low-density amorphous InGaZnO₄ (5.53 g/cm³), In atom (neighbours O at 2.08, 2.16, 2.17, 2.22, 2.27 and 2.30 Å; nearest metal Zn at 3.01 Å; 4.14 Å from the defect) at an O vacancy with one H 2.1 Å away (charge 0; as H on metal; the missing O was bonded to 2 In and 1 Zn; the metals nearest to the vacant site are In at 2.1 Å, In at 2.1 Å, Zn at 2.4 Å, Zn at 3.6 Å and Zn at 3.6 Å) | LAK on r2SCAN geometries (remark: not checked against measurements; a learned potential made the glass; the structure isn't a minimum in HSE06; it may ionize in a larger cell; the isotropic part lacks core polarization; this form is never the stable one in HSE06) | isotropic ¹¹⁵In hyperfine coupling 134 MHz | principal ¹¹⁵In hyperfine value (smallest in size) 130 MHz | principal ¹¹⁵In hyperfine value (middle in size) 131 MHz | principal ¹¹⁵In hyperfine value (largest in size) 140 MHz
amorphous phase of In-Ga-Zn-O with 4:2:3 cation stoichiometry, In atom (neighbours O at 2.05, 2.06, 2.12, 2.22 and 2.22 Å; nearest metal Zn at 3.11 Å; 2.44 Å from the defect) at an O vacancy with one H 2.8 Å away (charge 0; as H on metal; the missing O was bonded to 2 In and 1 Ga; the metals nearest to the vacant site are Ga at 1.8 Å, Ga at 2.3 Å, In at 2.4 Å, Zn at 2.5 Å and In at 2.9 Å) | HSE06 on r2SCAN geometries (remark: not checked against measurements; a learned potential made the glass; it may ionize in a larger cell; this method's Ga and In couplings were 30 to 70% too small in two measured radicals; the isotropic part lacks core polarization; this form is never the stable one in HSE06) | isotropic ¹¹⁵In hyperfine coupling -30.0 MHz | principal ¹¹⁵In hyperfine value (smallest in size) -25.6 MHz | principal ¹¹⁵In hyperfine value (middle in size) -31.4 MHz | principal ¹¹⁵In hyperfine value (largest in size) -33.1 MHz